near-interface H interstitial in the o-HfO<sub>2</sub>(100)/a-SiO<sub>2</sub> stack, amorphous SiO<sub>2</sub> layer, 2.8 Å away from interface 2, bonded to 1 oxygen when the charge is +1, and to 1 hafnium and 1 silicon when it is -1 by DFT-r2SCAN (remark: one site in one model; a metastable level in HSE06; its depth differs with its charge; the same calculation in HSE06 missed its lab check) => CTL (0/-1) relative to the o-HfO<sub>2</sub> VBM 1.60 eV
interstitial H near the interface of orthorhombic HfO2(100) on amorphous Al2O3, 3.6 Å into the amorphous Al2O3 from interface 1, bonded to 1 O at charge +1, bonded to 2 Al at charge -1 by HISS (remark: one site in one model; a metastable level in HSE06; the same calculation in HSE06 missed its lab check) => CTL (0/-1) relative to the o-HfO<sub>2</sub> VBM 3.03 eV